| Formula | Method | Remark | E_ads (vs. isolated atom, negative = bound) [eV] |
|---|---|---|---|
| individual Ti atom on the (100) surface of Pt | DFT-PBEsol | the same calculation in r2SCAN+rVV10 missed its lab check on metal adatoms; the adatom is metastable, as it's lower once it enters or rearranges the surface | -8.446 |
| a single Cr adatom on monolayer MoSe2 | r2SCAN+rVV10 | this method missed its lab check on metal adatoms | -1.152 |